HSE06//r2SCAN+rVV10 gives initially bare α-MoO3(010), after replacing 5.4 O per nm² by S (surface unit cell of 1.29 nm²) (remark: the slab may be too thin) a valence band maximum of the slab's upper half relative to vacuum of -7.86 eV and a lowest unoccupied eigenvalue of the upper half of the slab, aligned to the vacuum level of -5.15 eV.

HSE06//r2SCAN+rVV10 predicts that initially bare monoclinic WO3(001), after adsorbing 2.8 HCl per nm² (1.08 nm² cell) has a valence band maximum of the slab's upper half relative to vacuum of -8.57 eV and a lowest unoccupied eigenvalue of the upper half of the slab, aligned to the vacuum level of -6.27 eV.

HSE06//r2SCAN+rVV10 predicts that initially clean a-Al2O3 with substitutional S_O at an areal density of 14.4 nm⁻² (surface unit cell of 1.11 nm²) (remark: a rebuilt layer, which a real surface needn't reach; one patch of a glass that a learned potential made; the slab may be too thin) has a valence band maximum of the slab's upper half relative to vacuum of -7.22 eV and a lowest unoccupied eigenvalue of the upper half of the slab, aligned to the vacuum level of -3.66 eV.

r2SCAN+rVV10 gives Ge(111), with one H on each top Ge atom, after adsorbing 3.2 H per nm² (1.25 nm² cell) (remark: a rebuilt layer, which a real surface needn't reach; this method missed its lab check on level shifts) a valence band maximum of the slab's upper half relative to vacuum of -4.54 eV and a lowest unoccupied eigenvalue of the upper half of the slab, aligned to the vacuum level of -3.64 eV.

HSE06//r2SCAN+rVV10 predicts that initially bare GaN(10-10), after replacing 2 N by 3 O at 2.0 places per nm² (surface unit cell of 0.99 nm²) has a valence band maximum of the slab's upper half relative to vacuum of -7.30 eV and a lowest unoccupied eigenvalue of the upper half of the slab, aligned to the vacuum level of -4.48 eV.

r2SCAN+rVV10 gives AlN(10-10) with one OH on each top Al and one H on each top N, after 4.3 OH per nm² are replaced by Br (surface unit cell of 0.93 nm²) (remark: the starting surface has a lower form) a valence band maximum of the slab's upper half relative to vacuum of -6.52 eV and a lowest unoccupied eigenvalue of the upper half of the slab, aligned to the vacuum level of -2.25 eV.

HSE06//r2SCAN+rVV10 gives SrO-ended tetragonal SrTiO3(001) after HF adsorption at 14.9 per nm² on the bare surface (surface unit cell of 1.21 nm²) (remark: a rebuilt layer, which a real surface needn't reach) a valence band maximum of the slab's upper half relative to vacuum of -7.59 eV and a lowest unoccupied eigenvalue of the upper half of the slab, aligned to the vacuum level of -3.71 eV.

HSE06//r2SCAN+rVV10 predicts that 4H polytype SiC(11-20), adsorbed S coverage 0.9 nm⁻² on the initially clean surface (surface unit cell of 1.07 nm²) (remark: r2SCAN+rVV10 missed its lab check on level shifts) has a valence band maximum of the slab's upper half relative to vacuum of -5.97 eV and a lowest unoccupied eigenvalue of the upper half of the slab, aligned to the vacuum level of -4.42 eV.

r2SCAN+rVV10 gives the hydroxylated monoclinic ZrO2(001) surface bearing 7.5 bridging OH/nm², after 7.5 OH/nm² were substituted by Br (surface unit cell of 1.07 nm²) a valence band maximum of the slab's upper half relative to vacuum of -7.35 eV and a lowest unoccupied eigenvalue of the upper half of the slab, aligned to the vacuum level of -4.04 eV.

r2SCAN+rVV10 gives GaAs(110) + 3.0 Cl/nm² (adsorbed on the bare surface) (surface unit cell of 1.35 nm²) (remark: a rebuilt layer, which a real surface needn't reach; this method missed its lab check on level shifts) a valence band maximum of the slab's upper half relative to vacuum of -6.04 eV and a lowest unoccupied eigenvalue of the upper half of the slab, aligned to the vacuum level of -4.85 eV.

r2SCAN+rVV10 predicts that initially adsorbate-free hexagonal La2O3(0001) bearing 1.7 adsorbed HF per nm² (surface unit cell of 1.20 nm²) (remark: a rebuilt layer, which a real surface needn't reach) has a valence band maximum of the slab's upper half relative to vacuum of -5.62 eV and a lowest unoccupied eigenvalue of the upper half of the slab, aligned to the vacuum level of -1.30 eV.

r2SCAN+rVV10 gives fluorinated anatase TiO2(101), with 5.2 terminal F and 5.2 bridging F per nm², after adsorbing 0.9 HF per nm² (surface unit cell of 1.16 nm²) a valence band maximum of the slab's upper half relative to vacuum of -9.56 eV and a lowest unoccupied eigenvalue of the upper half of the slab, aligned to the vacuum level of -6.72 eV.